DFT results

compound, symmetry, system, functional, remark, result
tetragonal Ru₂TaTi, P4/mmm, -, DFT-r2SCAN, -, density of states within about 0.2 eV of the Fermi level 0.851 states/eV per atom; mean Fermi velocity 3.035 10⁵ m/s
α-ZrSi, Pnma, "(010) surface, 3.8 Å film", DFT-PBE, -, density of states within about 0.2 eV of the Fermi level 0.598 states/eV per atom
WP, -, "(100) surface slab, ≈11 Å thick, P → C substitution at the outermost P sites", DFT (LDA), -, density of states within about 0.2 eV of the Fermi level 0.382 states/eV per atom
VSb2, I4/mcm, "(101) surface, 10.5 Å film", DFT (LDA), -, density of states within about 0.2 eV of the Fermi level 0.768 states/eV per atom
trigonal PtSeTe, P3m1, "two-dimensional crystal, 4-layer-thick film", DFT (LDA), -, density of states within about 0.2 eV of the Fermi level 0.318 states/eV per atom
monoclinic W₃Ge₂Si₄, C2/m, "(001) surface, film thickness 13.7 Å", PBE+SOC, -, density of states within about 0.2 eV of the Fermi level 0.505 states/eV per atom
1T-VTe₂, P3̄m1, -, r²SCAN+rVV10, -, density of states within about 0.2 eV of the Fermi level 0.747 states/eV per atom; mean Fermi velocity 2.444 10⁵ m/s; spin polarisation near the Fermi level 74.17 %; largest spin moment on one atom 1.600 μB
CrB-type CaSi, -, -, DFT-PBEsol, -, density of states within about 0.2 eV of the Fermi level 0.463 states/eV per atom; mean Fermi velocity 3.732 10⁵ m/s
ordered Hf₀.₅Zr₀.₅, -, "(112̄0) surface slab, ≈10 Å thick, Hf → Ga substitution at the outermost Hf sites", DFT-PBE, -, density of states within about 0.2 eV of the Fermi level 1.272 states/eV per atom
β1-ZnNi, -, "(110) surface, film thickness 7.5 Å", DFT (LDA), -, density of states within about 0.2 eV of the Fermi level 0.524 states/eV per atom
rhombohedral GeIn₂Te₄, R3̄m, "two-dimensional crystal, 1-layer-thick film", r²SCAN+rVV10, -, density of states within about 0.2 eV of the Fermi level 0.196 states/eV per atom
TiTaGeSi3, C2, -, DFT-PBE, -, density of states within about 0.2 eV of the Fermi level 0.271 states/eV per atom
L12-ordered Au₃Cu, -, "(111) surface, film thickness 6.9 Å", DFT-r2SCAN, doubtful, density of states within about 0.2 eV of the Fermi level 0.398 states/eV per atom
trigonal VS₂, P3̄m1, "two-dimensional crystal, 1-layer-thick film", PBE+D3(BJ), -, density of states within about 0.2 eV of the Fermi level 0.778 states/eV per atom
6R-TaS2, R3m, "sheet, 2 layers", optB88-vdW, -, density of states within about 0.2 eV of the Fermi level 0.612 states/eV per atom
tetragonal Cu₂SrSb₂, P4/nmm, "(100) surface, film thickness 6.9 Å", DFT-PBE, -, density of states within about 0.2 eV of the Fermi level 0.417 states/eV per atom